* ZnCu<sub>3</sub> (space group P6<sub>3</sub>/mmc): r2SCAN absorption of a small sphere in water (400 to 700 nm) 24 μm²/μm³, absorption of a small sphere in water (700 to 1350 nm) 1.7 μm²/μm³
* Pd<sub>4</sub>Y<sub>2</sub>P<sub>3</sub> (space group I-4m2): r2SCAN absorption of a small sphere in water (400 to 700 nm) 17 μm²/μm³, absorption of a small sphere in water (700 to 1350 nm) 5.3 μm²/μm³
* Ba2Cu3AuSb4 (space group P-4m2): r2SCAN absorption of a small sphere in water (400 to 700 nm) 14 μm²/μm³, absorption of a small sphere in water (700 to 1350 nm) 10 μm²/μm³
* BaMg2Zn (space group Cmcm): r2SCAN absorption of a small sphere in water (400 to 700 nm) 21 μm²/μm³, absorption of a small sphere in water (700 to 1350 nm) 6.1 μm²/μm³
* Sc<sub>4</sub>As<sub>3</sub>Te (space group P6<sub>3</sub>/mmc): r2SCAN absorption of a small sphere in water (400 to 700 nm) 11 μm²/μm³, absorption of a small sphere in water (700 to 1350 nm) 7.4 μm²/μm³
* Al<sub>8</sub>Cu<sub>3</sub>La<sub>3</sub> (space group Immm): r2SCAN absorption of a small sphere in water (400 to 700 nm) 12 μm²/μm³, absorption of a small sphere in water (700 to 1350 nm) 4.0 μm²/μm³
* Ni<sub>3</sub>Tb<sub>2</sub>Si<sub>5</sub> (space group Ibam): r2SCAN absorption of a small sphere in water (400 to 700 nm) 14 μm²/μm³, absorption of a small sphere in water (700 to 1350 nm) 5.8 μm²/μm³
* PtPd<sub>3</sub>Ba<sub>4</sub> (space group Pmm2): r2SCAN absorption of a small sphere in water (400 to 700 nm) 17 μm²/μm³, absorption of a small sphere in water (700 to 1350 nm) 6.7 μm²/μm³
* In<sub>3</sub>Pt<sub>2</sub>Sr<sub>2</sub> (space group C2/m): r2SCAN absorption of a small sphere in water (400 to 700 nm) 23 μm²/μm³, absorption of a small sphere in water (700 to 1350 nm) 6.2 μm²/μm³
* Nb4Al2CN (space group P-3m1): r2SCAN absorption of a small sphere in water (400 to 700 nm) 11 μm²/μm³, absorption of a small sphere in water (700 to 1350 nm) 4.4 μm²/μm³
* Ga<sub>4</sub>Pd<sub>2</sub>Ba<sub>3</sub> (space group P-6m2): r2SCAN absorption of a small sphere in water (400 to 700 nm) 22 μm²/μm³, absorption of a small sphere in water (700 to 1350 nm) 6.0 μm²/μm³
* Pd<sub>6</sub>ZrSc<sub>5</sub> (space group Immm): r2SCAN absorption of a small sphere in water (400 to 700 nm) 29 μm²/μm³, absorption of a small sphere in water (700 to 1350 nm) 6.6 μm²/μm³